Simulation summary

Within DFT-r2SCAN, the Ti-Ir compound TiIr (P4/mmm) is found to have an ε′(633 nm) of 15 and an imaginary part of the dielectric function at 633 nm of 26.